Computed values

At the LDA level, orthorhombic SiS2 shows a mh* (harmonic average over directions) of 1.307 m_e. According to LDA, ordered PbS0.5Se0.5 (Pmn21) has a ΔHf of -0.56 eV atom⁻¹. According to LDA, a sheet of FeBr2 (two layers, parallel, Br over Fe) has a work function of 5.38 eV. At the BLYP level, ordered InP0.5As0.5 (P-4m2) shows an isotropic shear modulus μ (Hill approximation) of 26.31 GPa, an isotropic Young's modulus in the Voigt–Reuss–Hill (VRH) scheme of 65.82 GPa, a second-order elastic constant C11 of 83.72 GPa, a second-order elastic constant C12 of 16.05 GPa, a second-order elastic constant C13 of 32.20 GPa and a second-order elastic constant C33 of 68.24 GPa. According to LDA (VWN), a sheet of VSSe (two layers, turned 180°, Se over V) has a net magnetization of 0.00 μB/atom. At the r²SCAN level, IrNiPtCu3 (P3m1) (2/2 superlattice) shows a near-Fermi-level density of states (DOS, window half-width ≈ 0.4 eV) of 0.747 states/eV per atom, a DOS spin polarization near EF of -27.11 % and a maximum site-projected spin moment of 0.793 μ_B. According to GGA-PBE, ordered GaSb0.5As0.5 (Pmm2) (3/3 superlattice) has a crystal density of 5.189 g/cm3, an average nearest-neighbor distance of 2.556 Å, an a-axis length of 4.241 Å, a unit-cell edge length b of 12.76 Å, a c-axis lattice parameter of 5.961 Å and a mean separation ⟨d⟩ between antimony and its 4 closest neighbors of 2.660 Å. At the GLLB-SC level, In2GaAlP4 (Pmm2) shows a mh* (harmonic average over directions) of 0.267 m_e. At the GGA-PBE level, Zr2Ta2Si3Ge (Pm) shows a crystal density of 8.390 g/cm3, an average nearest-neighbor distance of 2.650 Å, an a-axis length of 4.845 Å, a unit-cell edge length b of 3.695 Å, a c-axis lattice parameter of 7.752 Å and a lattice parameter β (conventional cell) of 90.19 degrees. At the LDA level, a 2D sheet of SnSb2Te4 (2L, parallel, top-layer Te over bottom-layer Sb) shows a conduction band minimum below the vacuum level of 4.65 eV. According to GGA-PBEsol, ordered Ga0.75Al0.25As (Amm2) has an average volume per atom of 22.7 Å³ per atom. At the GGA-PBEsol level, ScNbRuFe (P4mm) shows a crystal density of 8.208 g/cm3, an average nearest-neighbor distance of 2.649 Å, an a-axis length of 3.092 Å, a c-axis lattice parameter of 6.240 Å and a mean separation ⟨d⟩ between niobium and its 8 closest neighbors of 2.636 Å. At the GGA-PBEsol level, ordered CuCl0.5Br0.5 (Pmc21) shows an average volume per atom of 20.1 Å³ per atom. At the GGA-PBEsol level, Na2Mg2SbAs (Pmma) (1 + 1 superlattice) shows an average volume per atom of 24.9 Å³ per atom. According to revPBE, Ca4AsPO (I4mm) (1 + 1 superlattice) has a CBM effective mass of 0.29 m_e. At the r²SCAN level, a 2D sheet of WSeTe (remark: doubtful) shows an E_vac − E_VBM of 4.71 eV.